- c-[C(C(CH₂)₂)CH(O)CHC(CH)CHCH] adsorbed on Ru(0001): RPBE//rev-vdW-DF2 (remark: the same calculation in rev-vdW-DF2 missed its lab check) formation energy (against CH4(g), H2O(g) and H2(g)) 12.63 eV
- cyclo-C(CHCH)CHCHCHCH adsorbed on Mo(110): RPBE//rev-vdW-DF2 (remark: the same calculation in rev-vdW-DF2 missed its lab check) formation energy (against CH4(g) and H2(g)) 7.40 eV
- H2O/2OH defect from one additional water molecule in reduced-density a-InGaZnO₄ (5.53 g/cm³), at a site beside a void where it rests at charge 0 as two hydroxyls, with O bonded to Ga at 1.94 Å, In at 2.27 Å, and O bonded to Zn at 1.94 Å, In at 2.09 Å, Fermi level at the conduction band minimum, against water vapour: HSE06 (relaxed in HSE06) (remark: a learned potential made the glass; not checked against measurements, and a related check on crystals missed; without dispersion; one site in one model) formation energy (charge 0) -1.39 eV